{"formula": "KAgPbF6 (potassium silver lead fluoride)", "sg": "P312", "xc": "AM05", "calculated smallest direct gap [eV]": 0.876}
{"formula": "ScAgO2", "sg": "P63/mmc", "case": "+1% biaxial strain in the (0001) plane", "xc": "PBEsol", "lattice parameter a [Å]": 3.221, "unit cell dimension c [Å]": 12.23, "density [g/cm3]": 5.584, "mean NN distance [Å]": 2.069, "minimum first-shell coordination distance d_min of O [Å]": 2.055, "longest O bond length in the first coordination shell [Å]": 2.113}
{"formula": "Si2N2O", "sg": "Cmc21", "case": "+0.8% biaxial strain in the (100) plane", "xc": "evGW0@PBEsol", "calculated smallest direct gap [eV]": 7.157}
{"formula": "Ga2NSb", "sg": "Pmc21", "case": "at 2 GPa", "xc": "HSEsol+SOC", "calculated energy gap [eV]": 0.00}
{"formula": "AgIn3As2Te2", "sg": "P-4m2", "xc": "B3PW91", "calculated smallest direct gap [eV]": 0.604}
{"formula": "Sr2CaMg6Sb6 (strontium calcium magnesium antimonide)", "sg": "P-31m", "xc": "PBEsol", "polycrystalline longitudinal elastic wave velocity vl [km/s]": 4.316, "polycrystalline transverse sound velocity [km/s]": 2.552, "θD from elastic constants [K]": 273.6}
{"formula": "Hf2Zr2CN3", "sg": "P-3m1", "xc": "OFR2", "density of states within about 0.2 eV of the Fermi energy [states/eV per atom]": 0.262}
{"formula": "AlB2-type ZrB2", "sg": "P6/mmm", "xc": "r2SCAN+rVV10", "density of states within about 0.4 eV of the Fermi energy [states/eV per atom]": 0.103}